According to hybrid DFT (HSE06), an O vacancy next to a substitutional Sr impurity at the Hf site in monoclinic HfO2 [No. 14] (charge -1, spin 1/2, on the O site with 3 Hf at a mean 2.08 Å, about C1 symmetry, nucleus: O with 3 Hf at 2.05 to 2.16 Å, 3.72 Å from the atom with the most spin) has a p contribution to the site's PAW-sphere spin magnetisation of 0.005 electrons.

At the hybrid DFT (HSE06) level, a substitutional N impurity at the O site next to a substitutional F impurity at the O site in alpha-Al2O3 (charge +1, spin 1/2, about C1 symmetry, nucleus: N with 4 Al at 1.88 to 2.10 Å, part of the defect and with the most spin) shows a p contribution to the site's PAW-sphere spin magnetisation of 0.526 electrons.

According to hybrid DFT (HSE06), N on C's site next to Sn on C's site in C [Fd-3m] (charge 0, spin 1/2, about Cs symmetry, nucleus: N with 2 C at 1.41 Å and 1 Sn at 1.85 Å, part of the defect, 2.01 Å from the atom with the most spin) has a p contribution to the site's PAW-sphere spin magnetisation of 0.127 electrons.

According to hybrid DFT (HSE06), a substitutional Cr impurity at the Ti site in rutile (TiO2) (charge 0, spin 1, about C2 symmetry, nucleus: O with 1 Cr at 1.76 Å and 2 Ti at 2.09 Å, 1.76 Å from the atom with the most spin) has a p contribution to the site's PAW-sphere spin magnetisation of -0.102 electrons.

At the hybrid DFT (HSE06) level, an In vacancy next to a substitutional Zr impurity at the In site in cubic In2O3 (charge -1, spin 1/2, on the In site with 6 O at a mean 2.18 Å and the In site with 6 O at a mean 2.19 Å, about C1 symmetry, nucleus: O with 3 In at 2.16 to 2.30 Å, with the most spin) (remark: this charge is never the stable one) shows a p contribution to the site's PAW-sphere spin magnetisation of 0.704 electrons.

At the hybrid DFT (HSE06) level, C on N's site next to O on N's site in h-BN [P63/mmc] (at the measured lattice, charge +1, spin 1/2, about Cs symmetry, nucleus: N with 3 B at 1.40 to 1.48 Å, 2.53 Å from the atom with the most spin) shows a p contribution to the site's PAW-sphere spin magnetisation of 0.033 electrons.

According to hybrid DFT (HSE06), an O antisite on the N site next to a substitutional Al impurity at the Si site in Si2N2O [No. 36] (charge -1, spin 1/2, about C1 symmetry, nucleus: N with 3 Si at 1.72 to 1.74 Å, 1.74 Å from the atom with the most spin) (remark: this charge is never the stable one) has a p contribution to the site's PAW-sphere spin magnetisation of 0.038 electrons.

At the hybrid DFT (HSE06) level, an Al vacancy next to a substitutional Sc impurity at the Al site in aluminum nitride (AlN) (charge -2, spin 1/2, about C1 symmetry, nucleus: N with 3 Al at 1.87 to 1.89 Å, with the most spin) shows a p contribution to the site's PAW-sphere spin magnetisation of 0.519 electrons.